crystal  space group  system  functional  Poisson's ratio (Hill)  speed of sound (longitudinal, polycrystalline) [km s⁻¹]  polycrystalline transverse sound velocity [km s⁻¹]  Debye characteristic temperature from elastic data [K]
FeSi-type ruthenium monosilicide  #198  P = 4.5 GPa  GGA-PBE  0.298  6.755  3.622  512.2